With SCAN, we obtain for CoPt<sub>2</sub>Cu in P4/mmm, #123 (remark: doubtful: it includes the strain energy of another functional's geometry) a ΔH<sub>f</sub> of -0.2 eV/atom.